r2SCAN+U run on schafarzikite-type NiSb2O4 finished: shear modulus = 22 GPa, Young's modulus = 59 GPa
r²SCAN run on RuBeP [P4/nmm] finished: shear modulus = 48 GPa, Young's modulus = 134 GPa